Simulation summary

hybrid DFT (HSE06) run on IrCuZn4 [P4/mmm] finished: electronic density of states near the Fermi level (within about 0.2 eV) = 0.251 states/eV per atom
DFT (PBEsol) run on Al3Zn [I4/mmm, no. 139] finished: electronic density of states near the Fermi level (within about 0.2 eV) = 0.371 states/eV per atom, mean Fermi speed = 14.33 10⁵ m/s, G_VRH = 27.78 GPa, polycrystalline Young's modulus (Hill) = 74.95 GPa, elastic stiffness constant C11 = 117.5 GPa, elastic stiffness constant C12 = 71.36 GPa
SOGGA11 run on ZrCu2P2 [P-3m1, no. 164] finished: electronic density of states near the Fermi level (within about 0.2 eV) = 0.136 states/eV per atom
DFT (PBEsol) run on AuCaSi [P-6m2, no. 187], at the lattice parameters of SrAuSi finished: electronic density of states near the Fermi level (within about 0.2 eV) = 0.475 states/eV per atom, mean Fermi speed = 6.489 10⁵ m/s, orientationally averaged unscreened plasma frequency = 5.172 eV, intraband plasma energy for polarisation parallel to the basal plane = 5.918 eV, unscreened plasma frequency along c = 3.195 eV, direction-averaged ρλ = 14.77 10⁻¹⁶ Ω m²
r²SCAN+rVV10 run on MoHf3C2Si2 [P3m1, no. 156] finished: electronic density of states near the Fermi level (within about 0.2 eV) = 0.314 states/eV per atom
HSEsol run on Ta2ZnAl [Amm2], +2% biaxial strain in the (001) plane finished: electronic density of states near the Fermi level (within about 0.2 eV) = 0.335 states/eV per atom, mean Fermi speed = 4.878 10⁵ m/s, elastic strain energy = 13.60 meV/atom, mean biaxial stress (tension positive) = 6.729 GPa
DFT (LDA) run on ordered Hf0.8Zr0.2 [I4/m, no. 87], at the lattice parameters of Sc4Zr finished: electronic density of states near the Fermi level (within about 0.2 eV) = 1.637 states/eV per atom
DFT (r2SCAN) run on ordered Mg0.5Zn1.5Ag [P6/mmm, no. 191] finished: electronic density of states near the Fermi level (within about 0.2 eV) = 0.284 states/eV per atom, orientationally averaged unscreened plasma frequency = 6.822 eV, intraband plasma energy for polarisation parallel to the basal plane = 6.435 eV, unscreened plasma frequency along c = 7.538 eV, direction-averaged ρλ = 11.47 10⁻¹⁶ Ω m², ρ0λ within the basal plane = 12.17 10⁻¹⁶ Ω m²
DFT (PBEsol) run on Al5ZrY4 [P4/mmm, no. 123] finished: electronic density of states near the Fermi level (within about 0.2 eV) = 0.564 states/eV per atom, elastic stiffness constant C11 = 77.54 GPa, elastic stiffness constant C12 = 78.03 GPa, elastic stiffness constant C13 = 59.24 GPa, elastic stiffness constant C33 = 98.87 GPa, elastic stiffness constant C44 = 66.88 GPa
DFT (LDA) run on Ir3V [Pmmn, no. 59] finished: electronic density of states near the Fermi level (within about 0.2 eV) = 0.578 states/eV per atom, relative energy E_rel (reference: P63/mmc structure) = 51.09 meV/atom
v2-sregTM run on ZrTi2S4Se2 [P3m1, no. 156] finished: electronic density of states near the Fermi level (within about 0.2 eV) = 0.134 states/eV per atom
AM05+SOC run on YLa3O [Pm-3m, no. 221], under 2 GPa pressure finished: electronic density of states near the Fermi level (within about 0.2 eV) = 0.858 states/eV per atom
DFT (r2SCAN) run on Zn4Pt3Pd [P4/mmm, no. 123] finished: electronic density of states near the Fermi level (within about 0.2 eV) = 0.187 states/eV per atom
DFT (PBEsol) run on BiAg2Ni3 [P-6m2, no. 187], at the lattice parameters of Ni3In2Bi finished: electronic density of states near the Fermi level (within about 0.2 eV) = 0.811 states/eV per atom
DFT (PBEsol) run on Zn2Pd2MgBa [P-3m1, no. 164] finished: electronic density of states near the Fermi level (within about 0.2 eV) = 0.420 states/eV per atom
DFT (LDA) run on Ni2LaCaSi4 [Amm2, no. 38], under biaxial strain of +1% in the (100) plane finished: electronic density of states near the Fermi level (within about 0.2 eV) = 0.433 states/eV per atom